Calculated properties

- AgBr₅CsLa (space group C2/c, no. 15): r2SCAN+rVV10 m_h* (10° from a) 1.5 mₑ, hole mass 10° off the ab-plane normal 3.1 mₑ, m*_h,b 4.0 mₑ
- AsInSe₃ (space group Cmc2₁, no. 36): r2SCAN+rVV10 a-axis hole effective mass 0.33 mₑ, effective hole mass along the crystallographic c axis 0.59 mₑ, m*_h,b 3.1 mₑ
- antimony orthophosphate (space group Cmcm, no. 63): r²SCAN a-axis hole effective mass 0.38 mₑ, effective hole mass along the crystallographic c axis 0.78 mₑ, m*_h,b 4.5 mₑ
- Cs₂F₃Rb (space group I4/mmm, no. 139): r²SCAN ab-plane hole mass 1.5 mₑ, effective hole mass along the crystallographic c axis 42 mₑ